Calculations on yttrium scandate [Imma] (at a pressure of 10 GPa) with PBEsol (remark: without LO-TO splitting) yield a highest zone-center phonon of 752 cm-1.
Calculations on BaCa2Bi2 [P-3m1] with PET-OMAD-S (machine-learned potential) yield a formation energy of -0.93 eV/atom.
Calculations on Mg3Ag2In [P4/mmm] with MACE-MPA-0 (machine-learned potential) yield a lowest optical phonon at the zone centre (negative if imaginary) of 60.53 cm⁻¹.
Calculations on Y₂AsO₂ [I4/mmm] with SevenNet-l3i5 (machine-learned potential) (remark: without LO-TO splitting) yield a highest zone-center phonon of 551 cm-1.